{"formula": "NiFe6P4", "sg": "P-6m2", "xc": "r²SCAN", "field gradient Vzz (Ni) [×10²¹ V/m²]": 3.91, "field gradient's asymmetry (Ni)": 0.13, "quadrupole coupling size (Ni) [MHz]": 15.3, "highest NQR line (Ni) [MHz]": 7.69}
{"formula": "NaBi6O4(AsO4)4", "sg": "P-1", "xc": "r²SCAN", "net magnetic moment [μB/atom]": 0.03}
{"formula": "AuRh3Sc4", "sg": "P4/mmm", "xc": "r²SCAN", "bulk modulus [GPa]": 139}
{"formula": "GaFrP", "sg": "Immm", "xc": "r²SCAN+rVV10", "permittivity at 633 nm (ε1)": 6.9, "permittivity at 633 nm (ε2)": 2.3}
{"formula": "Sr2FeRuO6", "sg": "C2/m", "xc": "r²SCAN+U shifted to the HSE06 gap", "refractive index at long wavelengths": 2.47, "electronic permittivity": 6.12, "refractive index at 589 nm": 2.73, "birefringence at long wavelengths": 0.039, "birefringence at 589 nm": 0.110, "onset of direct absorption at 1 per μm [eV]": 2.49}
{"formula": "AuRbF6", "sg": "R-3", "xc": "r²SCAN", "formation energy [eV/atom]": -1.71}
{"formula": "Ag3CmF7", "sg": "Cm", "xc": "HSE", "calculated least direct gap [eV]": 0.25}
{"formula": "Al2TeS2", "sg": "I4_1md", "xc": "r²SCAN+rVV10 shifted to the HSE06 gap", "refractive index at 589 nm (across c)": 2.47, "refractive index at 589 nm (along c)": 2.48}